Calculated properties

ScNaF4 in R-3m, #166 by DFT-HSE06 → calculated minimum direct energy gap 8.661 eV
AgLiS2 in Pnnm, #58 by PET-OMAD-S (machine-learned potential) → lowest zone-centre optic mode frequency (negative when imaginary) 50.17 cm⁻¹
AlIn4P2Sb3 in R3m, #160, +2.25% biaxial strain parallel to (0001) by DFT (LDA) → mean atomic volume 30 Å³ per atom
NiCu2O3 in P42/mmc, #131, uniaxial strain ∥ [110]: +2.4% by DFT-PBE → cell length a 2.915 Å, lattice parameter c 15.43 Å, density 5.928 g/cm^3, mean nearest-neighbour distance 1.931 Å, smallest first-neighbour distance of nickel 1.903 Å, distance from nickel to the furthest atom in its first coordination sphere 1.903 Å